DFT results

Ag3CuPd6Sr2 (P-6m2); MACE-MPA-0 (machine-learned potential); transverse elastic wave velocity in the polycrystal 2.166 km s⁻¹; Θ_D (elastic) 266.2 K
BiO8TaY2 (I-4m2); MACE-MPA-0 (machine-learned potential); transverse elastic wave velocity in the polycrystal 2.272 km s⁻¹; Θ_D (elastic) 304.4 K
V2RuIrRh8 (C2/m); MACE-MPA-0 (machine-learned potential); transverse elastic wave velocity in the polycrystal 3.462 km s⁻¹; Θ_D (elastic) 476.2 K
Al3InO6 (Cm); MACE-MPA-0 (machine-learned potential); transverse elastic wave velocity in the polycrystal 4.105 km s⁻¹; Θ_D (elastic) 615.9 K
KNa2CrO4 (I-42m); PBEsol; transverse elastic wave velocity in the polycrystal 2.541 km s⁻¹; Θ_D (elastic) 345.1 K
Hg4Mg2S2SeTe3 (P1); PBEsol; transverse elastic wave velocity in the polycrystal 1.463 km s⁻¹; Θ_D (elastic) 158.8 K
YPt2Ni3 (P6/mmm); r2SCAN; transverse elastic wave velocity in the polycrystal 2.551 km s⁻¹; Θ_D (elastic) 341.8 K
Ga4LuNi2Sc (Amm2); PET-OMat-S (machine-learned potential); transverse elastic wave velocity in the polycrystal 2.596 km s⁻¹; Θ_D (elastic) 340.2 K
AgAlMo8Nb4Ti2 (C2/m); PET-OMat-S (machine-learned potential); transverse elastic wave velocity in the polycrystal 2.230 km s⁻¹; Θ_D (elastic) 295.5 K
AlInN2O2Zn2 (Pc); MACE-MPA-0 (machine-learned potential); transverse elastic wave velocity in the polycrystal 3.198 km s⁻¹; Θ_D (elastic) 455.7 K
HgIr2La2Rh (C2/m); PET-MAD-S 1.6 (machine-learned potential); transverse elastic wave velocity in the polycrystal 1.689 km s⁻¹; Θ_D (elastic) 208.2 K
CaNi2S12Sr7 (R32); PET-OMat-S (machine-learned potential); transverse elastic wave velocity in the polycrystal 2.606 km s⁻¹; Θ_D (elastic) 301.5 K
Ni2S2SeSn (C2/m); SevenNet-l3i5 (machine-learned potential); transverse elastic wave velocity in the polycrystal 1.821 km s⁻¹; Θ_D (elastic) 226.2 K
BaBrClH (Pm); PET-MAD-S 1.6 (machine-learned potential); transverse elastic wave velocity in the polycrystal 1.417 km s⁻¹; Θ_D (elastic) 158.6 K
Al2CdIr21 (Immm); PET-MAD-S 1.6 (machine-learned potential); transverse elastic wave velocity in the polycrystal 2.635 km s⁻¹; Θ_D (elastic) 359.5 K
Fe4NbP4Zr3 (Pm); MACE-MPA-0 (machine-learned potential); transverse elastic wave velocity in the polycrystal 3.805 km s⁻¹; Θ_D (elastic) 528.8 K
AgCr4Se4Te4Zn (Imm2); PET-OMat-S (machine-learned potential); transverse elastic wave velocity in the polycrystal 1.793 km s⁻¹; Θ_D (elastic) 207.8 K
Au2K2Te4Th (C2/m); PBEsol; transverse elastic wave velocity in the polycrystal 1.216 km s⁻¹; Θ_D (elastic) 126.4 K
CuLu3MgRh3Zn (Pm); PET-OMAD-S (machine-learned potential); transverse elastic wave velocity in the polycrystal 1.841 km s⁻¹; Θ_D (elastic) 236.4 K
AsBiIr2S2 (P2_1); r2SCAN; transverse elastic wave velocity in the polycrystal 2.891 km s⁻¹; Θ_D (elastic) 363.5 K
AlCo8NbTi2 (Fmmm); SevenNet-0 (machine-learned potential); transverse elastic wave velocity in the polycrystal 2.571 km s⁻¹; Θ_D (elastic) 375.5 K
MnNiSn (P6_3/mmc); PBEsol; transverse elastic wave velocity in the polycrystal 2.310 km s⁻¹; Θ_D (elastic) 317.8 K
LaLuO8W2 (C2); PET-OMAD-S (machine-learned potential); transverse elastic wave velocity in the polycrystal 2.110 km s⁻¹; Θ_D (elastic) 299.6 K
S3Se2Te2Zn7 (Imm2); MACE-MPA-0 (machine-learned potential); transverse elastic wave velocity in the polycrystal 2.254 km s⁻¹; Θ_D (elastic) 260.7 K
Hf3Si8Zr (Cm); r2SCAN; transverse elastic wave velocity in the polycrystal 3.708 km s⁻¹; Θ_D (elastic) 480.4 K
Ni8CuAu (C2/m); EAM (force field); transverse elastic wave velocity in the polycrystal 2.535 km s⁻¹; Θ_D (elastic) 373.9 K
Br4Cl4Li3Mn2Na (Pm); HSE06; transverse elastic wave velocity in the polycrystal 1.927 km s⁻¹; Θ_D (elastic) 223.4 K
Mg4ZnSTe3Se (P1); SevenNet-l3i5 (machine-learned potential); transverse elastic wave velocity in the polycrystal 2.070 km s⁻¹; Θ_D (elastic) 223.1 K
Al4Co4Rh2Ru2Ta3Ti (Fmm2); PET-OMat-S (machine-learned potential); transverse elastic wave velocity in the polycrystal 2.730 km s⁻¹; Θ_D (elastic) 378.4 K
Nb3Pt5Ta (Imm2); PET-OMat-S (machine-learned potential); transverse elastic wave velocity in the polycrystal 2.107 km s⁻¹; Θ_D (elastic) 276.5 K
Al3Au3SSe5 (Cm); HISS; transverse elastic wave velocity in the polycrystal 1.980 km s⁻¹; Θ_D (elastic) 236.0 K
Zr6MoWN12 (Cm); PET-OMat-S (machine-learned potential); transverse elastic wave velocity in the polycrystal 3.415 km s⁻¹; Θ_D (elastic) 488.3 K